Calculated properties

[ωB97X-D3(BJ)] gaseous CoCp(CO)(thf)⁻, doublet, in loosely held pieces, anion of: carbonyl(cyclopentadienyl)(tetrahydrofuran)cobalt: Hirshfeld charge q(Co) = -0.06 e, Hirshfeld Nα − Nβ for the Co atom = 1.33